Simulation summary

## SnSiO4 (P2)
DFT-r2SCAN results
average distance from the Sn site to its 4 nearest neighbors: 1.925 Å